When Ga3Sc4N7 (space group R3m, No. 160) is calculated with DFT-PBEsol, the energy of formation is -1.23 eV/atom.
When MoTe3S8 (space group R-3m, No. 166) is calculated with r2SCAN+rVV10, the density is 4.305 g/cm³, the mean distance to the nearest neighbour is 2.548 Å, the lattice constant a is 7.489 Å, the lattice constant c is 17.52 Å, the mean distance from Te to its 6 nearest neighbours is 2.653 Å and the mean distance from Mo to its 6 nearest neighbours is 2.471 Å.
When Ta2La4Na2S11O (space group P1, No. 1) (pressure: 1.5 GPa) is calculated with DFT-PBEsol, the static permittivity is 28.5.
When Ag2Mg2Ba (space group I4/mmm, No. 139) is calculated with DFT (LDA), the calculated band gap is 0.00 eV.